Computed values

Task: estimate the result of a mean-field microkinetic model on RPBE//rev-vdW-DF2 (worse than guessing on published processes) for ABC-type thermal ALD of W on W(110) (A = WCl$_5$, B = O$_2$, C = NH$_3$) (doses: 10 Pa for 2 s then 100 Pa for 10 s then 100 Pa for 10 s, with 5 s purges) (remark: this model missed its lab check; saturation is unsure, as dense layers rebuild the surface; no growth of W, with solid W17O47 favoured; that may be false, as this functional puts deposition too far uphill).
Answer: net growth per cycle of tungsten at a deposition temperature of 400 °C 0.00 atoms/nm²